DFT results

| crystal | symmetry | system | theory | remark | result |
|---|---|---|---|---|---|
| Cr₃NbTi₂N₆ | P3m1, no. 156 | neutral missing nitrogen atom (site 6 of 6), 48 atoms per supercell | GGA-PBEsol | - | D(E) averaged from about 0.4 eV below to about 0.4 eV above EF 0.525 states/eV per atom; electron spin polarization in an energy window around EF 26.04 %; total magnetization of the cell 27.06 μB; largest local spin magnetic moment μ_spin 2.122 μB |
| Ru₅NiAl₆ | P4/mmm, no. 123 | molybdenum substituting for ruthenium (site 2 of 3), on 1 of 20 sublattice sites | r²SCAN | - | D(E) averaged from about 0.4 eV below to about 0.4 eV above EF 0.564 states/eV per atom |
| Ti₂CGe | R3̄m, no. 166 | neutral germanium antisite on the titanium site, 28 atoms per supercell | HSE06 | - | D(E) averaged from about 0.4 eV below to about 0.4 eV above EF 0.344 states/eV per atom |
| A15 Ti₃Ir | - | scandium substituting for titanium, on 1 of 24 sublattice sites | r²SCAN | doubtful: the average over energy may be far from the value at the Fermi level itself, and can even change the other way | D(E) averaged from about 0.4 eV below to about 0.4 eV above EF 1.258 states/eV per atom |
| Cu₃AsS₄ | P4̄3m, no. 215 | - | LDA | - | D(E) averaged from about 0.4 eV below to about 0.4 eV above EF 0.379 states/eV per atom |
| Ca₂GaBi₄ | I4/mmm, no. 139 | neutral missing gallium atom, 28 atoms per supercell | r²SCAN | doubtful | D(E) averaged from about 0.4 eV below to about 0.4 eV above EF 0.428 states/eV per atom |
| Y₃Si | Pnma, no. 62 | neutral missing yttrium atom (14-fold site), 32 atoms per supercell | HSEsol | - | D(E) averaged from about 0.4 eV below to about 0.4 eV above EF 0.909 states/eV per atom |
| Sc5SiTe4 | I4/m | Ni substituting for Si, 1 in 4 | r²SCAN | - | D(E) averaged from about 0.4 eV below to about 0.4 eV above EF 0.464 states/eV per atom |
| Pd₉GaSn₂ | P4/mmm, no. 123 | - | SCAN | - | D(E) averaged from about 0.4 eV below to about 0.4 eV above EF 0.602 states/eV per atom |
| Sc₂MnNi₂ | C2/m, no. 12 | - | r²SCAN | - | D(E) averaged from about 0.4 eV below to about 0.4 eV above EF 0.714 states/eV per atom; largest local spin magnetic moment μ_spin 3.798 μB |
| SrZnSn | P6₃/mmc, no. 194 | - | vdW-DF2 | - | D(E) averaged from about 0.4 eV below to about 0.4 eV above EF 0.247 states/eV per atom |
| MoVS₃Se | Pmm2, no. 25 | - | vdW-DF2 | - | D(E) averaged from about 0.4 eV below to about 0.4 eV above EF 0.564 states/eV per atom |